When the Mo(i) defect in ordered Ga0.75Al0.25P in #215 (atomically ordered alloy, growth limit most favourable to defect formation, molybdenum chemical potential of -0.47 eV measured from the element) is calculated with r2SCAN with HSE06 band edges (remark: a lower state may be missing; not checked against measurements), the formation energy with Fermi level at valence band top (charge +2) is 2.38 eV, the formation energy with Fermi level at valence band top (charge +1) is 2.85 eV, the formation energy with Fermi level at valence band top (charge 0) is 3.89 eV and the formation energy with Fermi level in mid gap is 3.89 eV.
We ran PBEsol on ZrO2 + 3.12 at.% Ca + 3.12 at.% W (cation basis), orthorhombic Pbca, antipolar (unstressed, disorder represented by a single Zr30CaWO64 quasirandom cell) (remark: not checked against measurements) and found that its shortest edge of the pseudocubic cell is 5.025 Å, its middle edge of the pseudocubic cell is 5.076 Å and its longest edge of the pseudocubic cell is 5.247 Å.
When Ru(CH3)Cp(CO)2 adsorbed on Ru(0001) precovered with 10.1 H per nm² (lateral cell area: 1.59 nm²) is calculated with r2SCAN+rVV10//rev-vdW-DF2 (remark: the same calculation in rev-vdW-DF2 missed its lab check on clean surfaces; the search may have missed a lower arrangement of the layer), the adsorption energy (negative if bound) is -2.97 eV.
We ran collision theory for hard spheres 5 Å across on the gas-phase oxidative addition Rh(C2H4)(acac) + PH3 → RhH(C2H4)(acac)(PH2) (acac: acetylacetonate) (remark: not checked against measurements; no saddle was found, and the real rate may be far lower; may be far slower at low pressure) and found that its log10 of an upper bound on the rate constant in cm³ molecule⁻¹ s⁻¹ (100 °C, high-pressure limit) is -9.4, its log10 of an upper bound on the rate constant in cm³ molecule⁻¹ s⁻¹ (200 °C, high-pressure limit) is -9.3, its log10 of an upper bound on the rate constant in cm³ molecule⁻¹ s⁻¹ (300 °C, high-pressure limit) is -9.3 and its log10 of an upper bound on the rate constant in cm³ molecule⁻¹ s⁻¹ (400 °C, high-pressure limit) is -9.3.
We ran HSE06 on a threefold-coordinated Ge with two Si and one Ge neighbours and an unpaired dangling bond, near SiO2 on relaxed Si0.5Ge0.5(001) (1.4 Å into the Si0.5Ge0.5 from interface 1, total charge +1, reaction: Ge-H + H in a bond of the channel → bare Ge + H2) (remark: one path at one site in one model; this method missed its lab check) and found that its forward barrier is 0.78 eV, its reverse barrier is 0.86 eV and its reaction energy (final less initial state) is -0.08 eV.
We ran r2SCAN+rVV10 on the band of the torsion of OH bonded to Si (one mode per cell) at the reacting site before the step O-HfCl3* + HCOOH → O-HfCl2(O2CH)* + HCl (earlier: HfCl4 binds at O-H and loses Cl as HCl) on α-cristobalite SiO2(101) surface with 4.9 single silanol groups per nm² (A_cell = 1.6 nm²) (remark: not checked against measurements) and found that its infrared intensity (per cell, field normal to the surface) is 3.4 km/mol.
When Ga on In's site next to N on O's site in bixbyite In2O3 in Ia-3 (charge +1, on the In site with 6 O at 2.13 to 2.23 Å) is calculated with r2SCAN (remark: such values missed their lab check), the initial-state O 1s binding-energy shift from the perfect crystal (one atom 3.9 Å from the defect's centre) is 0.26 eV, the initial-state O 1s binding-energy shift from the perfect crystal (one atom 4.3 Å from the defect's centre) is 0.59 eV and the initial-state O 1s binding-energy shift from the perfect crystal (one atom 4.5 Å from the defect's centre) is 0.53 eV.
When Mg substituting for Ir at the Σ3 (112)[1-10] symmetric tilt grain boundary in CsCl-type IrAl (substituting for Ir 1.4 Å from the boundary plane, one solute atom per 0.88 nm²) is calculated with r2SCAN (remark: not checked against measurements), the segregation energy from a substitutional site in bulk IrAl (negative if bound) is -0.89 eV.
We ran r2SCAN-D4//ωB97X-D3(BJ) on the gas-phase dissociative ionization e⁻ + Ge(Me-amd)2 → Ge(Me-amd)⁺ + Me-amd + 2 e⁻ (Me-amd: N,N'-dimethylacetamidinato) (remark: not checked against measurements) and found that its thermochemical threshold energy at 0 K is 8.72 eV.
We ran r2SCAN on interstitial H in amorphous InGaZnO4 of low density (5.24 g/cm³) (charge +1, as a hydroxyl whose O is bonded to Ga at 1.94 Å, In at 2.31 Å, with the next O 2.22 Å from H) (remark: a learned potential made the glass; this method's wavenumbers just missed their lab check) and found that its harmonic O-H stretch wavenumber is 3714 cm-1, its O-H bond length is 0.968 Å and its Bader charge of H is 0.59 e.
When the gas-phase abstraction Rh(MeCp)(chd) + CH3 → Rh(cyclo[CH2CHCHCHCHCH])(MeCp) + CH4 (chd: 1,3-cyclohexadiene) is calculated with transition-state theory with Eckart tunneling on PBE0-D3(BJ)//ωB97X-D3(BJ) (remark: not checked against measurements), the log10 of the rate constant in cm³ molecule⁻¹ s⁻¹ (100 °C, high-pressure limit) is -15.0, the log10 of the rate constant in cm³ molecule⁻¹ s⁻¹ (200 °C, high-pressure limit) is -14.6, the log10 of the rate constant in cm³ molecule⁻¹ s⁻¹ (300 °C, high-pressure limit) is -14.4 and the log10 of the rate constant in cm³ molecule⁻¹ s⁻¹ (400 °C, high-pressure limit) is -14.2.
We ran RPBE//rev-vdW-DF2 on H* on EtCp-precovered Mo(110) (2.3 EtCp/nm²) (lateral cell area: 1.75 nm²) (remark: the same calculation in rev-vdW-DF2 missed its lab check on clean surfaces) and found that its formation energy (against H2(g)) is -0.39 eV.
When an O atom (bonded to 2 Ga and 1 Zn; 3.44 Å from the defect) at an O vacancy holding one H (charge -1; as H on metal; the missing O was bonded to 2 In and 1 Ga; nearest metals Zn at 1.6 Å, Ga at 1.7 Å, In at 2.3 Å, In at 2.5 Å and In at 3.7 Å) in non-crystalline In–Ga–Zn oxide with [In]:[Ga]:[Zn] = 1:2:1 is calculated with LAK on r2SCAN geometries (remark: such values missed their lab check; a learned potential made the glass; metals trap two of the electrons, and in HSE06 such forms are almost never as stable as charge +1), the quadrupole coupling C_Q of ¹⁷O is 4.15 MHz.
We ran HSE06 on r2SCAN geometries on a Zn atom (bonded to 3 O; to 4 O without the defect; 1.92 Å from the defect) at an O vacancy (charge 0; the missing O was bonded to 1 In, 1 Ga and 2 Zn; nearest metals Zn at 1.8 Å, In at 1.9 Å, Zn at 1.9 Å, Ga at 2.5 Å and Zn at 3.4 Å) in non-crystalline In–Ga–Zn oxide with [In]:[Ga]:[Zn] = 1:1:2 (remark: such values missed their lab check; a learned potential made the glass) and found that its quadrupole coupling C_Q of ⁶⁷Zn is -19.7 MHz.
When the C interstitial near the SiO2/4H-SiC(1-100) interface (located 1.0 Å inside the amorphous SiO2 layer from interface 1, coordinated by 1 C + 1 O at charge +2 and by 1 O at charge -2) is calculated with HSE06 (remark: one site in one model; shallow levels aren't counted; includes a wider rearrangement of the stack; its rebonding leaves an atom further out short of a bond), the stable charge with the Fermi level at the VBM of 4H-SiC is 1 e and the stable charge with the Fermi level at the CBM of 4H-SiC is -1 e.
When the gas-phase insertion WH2Cp2 + SiHCl → WH(SiH2Cl)Cp2 is calculated with r2SCAN-D4//ωB97X-D3(BJ) (remark: the same calculation in ωB97M-V missed its lab check on transition metals' reaction enthalpies), the reaction enthalpy at 298 K is -255.7 kJ/mol.
We ran HSE06 on r2SCAN geometries on an O atom (bonded to 2 In and 3 Zn; 3.40 Å from the defect) at an O vacancy (charge 0; the missing O was bonded to 1 In and 3 Zn; nearest metals Zn at 1.6 Å, Zn at 1.8 Å, Zn at 1.8 Å, In at 2.6 Å and Zn at 3.1 Å) in non-crystalline In-Zn oxide of metal composition In:Zn = 1:3 (remark: such values missed their lab check; a learned potential made the glass) and found that its quadrupole coupling C_Q of ¹⁷O is -1.82 MHz.
We ran r2SCAN on C on B's site next to O on N's site in BN in F-43m (in its lowest form at each charge) (remark: not checked against measurements) and found that its relaxation volume (charge -1, Fermi level at the valence band top) is 6.2 Å³, its relaxation volume (charge -1, Fermi level at the conduction band bottom) is 5.7 Å³, its slope of the formation energy with tensile biaxial strain in the (001) plane (charge -1, Fermi level at the valence band top, minimum over orientations) is -342 meV/%, its slope of the formation energy with tensile biaxial strain in the (001) plane (charge -1, Fermi level at the valence band top, maximum over orientations) is -29 meV/%, its slope of the formation energy with tensile strain under uniaxial stress along [110] (charge -1, Fermi level at the valence band top, minimum over orientations) is -244 meV/% and its slope of the formation energy with tensile strain under uniaxial stress along [110] (charge -1, Fermi level at the valence band top, maximum over orientations) is 71 meV/%.
When an In atom (bonded to 5 O; 3.50 Å from the defect) at an O vacancy (charge +2; the missing O was bonded to 1 Ga and 3 Zn; nearest metals Zn at 2.0 Å, Zn at 2.5 Å, Zn at 2.8 Å, Zn at 2.8 Å and Ga at 3.0 Å) in amorphous In-Ga-Zn oxide (In:Ga:Zn = 1:3:6) is calculated with HSE06 on r2SCAN geometries (remark: such values missed their lab check, which had only other elements; a learned potential made the glass; includes a lasting rearrangement of the glass; the sign means little, as η is near 1), the quadrupole coupling C_Q of ¹¹⁵In is 263 MHz.
We ran PBE0-D3(BJ)//ωB97X-D3(BJ) on the gas-phase VCl4···AlH(CH3)2 adduct formed prior to ligand exchange to VHCl3 and Al(CH3)2Cl (doublet state) (remark: not checked against measurements) and found that its enthalpy at 298 K relative to the separated reactants is -24.3 kJ/mol.
We ran B3LYP-D4/C-PCM with no outer waters on aqueous [Co(CH2N5)(CH3N5)(OH)(H2O)3]⁺ (octahedral, singlet, ligand bound by 2 ring N, protonated at ring N; ligand, in any protonation state: 5-aminotetrazolate) and found that its highest harmonic wavenumber is 3791 cm-1.
We ran r2SCAN on an O atom (neighbours In at 2.09 Å (which has 5 O), In at 2.17 Å (5 O), In at 2.19 Å (6 O), In at 2.35 Å (6 O)) in amorphous In-Zn oxide (In:Zn = 2:1) (defect-free, quenched sample 7) (remark: not checked against measurements; a learned potential made the glass) and found that its initial-state O 1s binding-energy shift (relative to its element's mean in the defect-free film) is 0.48 eV.
When Co(CO)4* → Co(CO)3* + CO* on CH3-precovered (4.4 nm⁻²) Al/Co-terminated CoAl(110) (lateral cell area: 0.91 nm²) is calculated with optB88-vdW//rev-vdW-DF2 (remark: the same calculation in rev-vdW-DF2 missed its lab check on clean surfaces' barriers; the layer rearranges into a higher form than its reference, and a lower one may exist; no saddle, and the path may rise further), the energy of the proposed path's top relative to the gas-phase reactant is -3.57 eV.
We ran r2SCAN molecular dynamics on the recoil ejection of F from the surface of fluorinated (-111)-oriented surface of monoclinic-phase ZrO2 with fluorine at 18.0 atoms per square nanometre (single trajectory, F bonded to 2 Zr atoms of the slab and 0.86 Å lower than the highest atom, given 8.146 eV of kinetic energy along the outward normal, 1.33 nm² supercell, T = 0 K) and found that its gain in potential energy (at 65.6 fs) is 6.20 eV.